DFT results

## MoSi<sub>2</sub>, surface step with line direction [1-10] on the (110) plane, C11b phase, 11.7 Å terraces on the (3 3 -2) vicinal, unreconstructed step one layer high, edge termination lowest in energy in PBEsol at mid μ, least-coordinated Si is 5-fold coordinated, step carries 1 more Si per period than the crystal and terraces would
PBEsol results
lowering of the step energy by relaxation (per period): 109 meV
number of missing neighbours per period (within 3.13 Å, beyond the terraces'): 4
step period: 4.51 Å
step height: 2.26 Å

## Co (P6<sub>3</sub>/mmc), A-B-A-B sequence of close-packed steps on the (0001)-oriented surface, vicinal (0 1 -1 10), 10.6 Å terraces, step height 1 ML, no reconstruction, avg. of 2 alternating steps
PBEsol results
lowering of the step energy by relaxation (per period): 40 meV
number of missing neighbours per period (within 2.92 Å, beyond the terraces'): 2
step period: 2.45 Å
step height: 1.98 Å

## TiN (Fm-3m), open step along [11-2] on the N-ended (111) surface, unreconstructed, one layer high, from the vicinal (243) surface with terraces 8.9 Å wide, second lowest-energy edge termination in PBEsol at midway chemical potentials, whose least coordinated atom is N with 2 neighbours, stoichiometric
PBEsol results
remark: may include a rearrangement that the flat terrace's cell can't make
lowering of the step energy by relaxation (per period): -788 meV